Simulation summary

| Compound | Symmetry | Functional | Cell length a [Å] | Lattice constant c [Å] | Crystal density [g/cm³] | Mean nearest-neighbour (NN) spacing [Å] | Shortest Mg–X distance (X in the first shell) [Å] | First-shell Mg bond distance (max.) [Å] |
|---|---|---|---|---|---|---|---|---|
| Hf4MgC2As | No. 187 | r2SCAN meta-GGA | 3.344 | 14.06 | 10.21 | 2.465 | 3.282 | 3.344 |